ωB97X-D3(BJ) gives gaseous ZrCl4(OMe2)⁺ (doublet, cation of: tetrachloro(dimethyl ether)zirconium) a distance from the Zr centre to the nearest ligand Cl atom of 2.283 Å, a center-to-ligand d_max(Zr–Cl) of 2.464 Å, a Zr–O distance of 2.153 Å, a smallest Cl–Zr–Cl bond angle of 63 degrees, a largest Cl–Zr–Cl bond angle of 124 degrees and a minimum bond angle θ(Cl–Zr–O) of 84 degrees.
ωB97X-D3(BJ) gives gaseous ZrCl4(CO)⁺ (doublet, cation of: carbonyltetrachlorozirconium) a distance from the Zr centre to the nearest ligand Cl atom of 2.269 Å, a center-to-ligand d_max(Zr–Cl) of 2.447 Å, a Zr–C distance of 2.475 Å, a minimum bond angle θ(C–Zr–Cl) of 81 degrees, a ∠(C–Zr–Cl)_max of 146 degrees and a smallest Cl–Zr–Cl bond angle of 64 degrees.
ωB97X-D3(BJ) gives gaseous ZrCl3(O2CH) (name: trichloro(formato)zirconium) a distance from the Zr centre to the nearest ligand Cl atom of 2.318 Å, a center-to-ligand d_max(Zr–Cl) of 2.330 Å, a distance from the Zr centre to the nearest ligand O atom of 2.170 Å, a center-to-ligand d_max(Zr–O) of 2.236 Å, a smallest Cl–Zr–Cl bond angle of 103 degrees and a largest Cl–Zr–Cl bond angle of 113 degrees.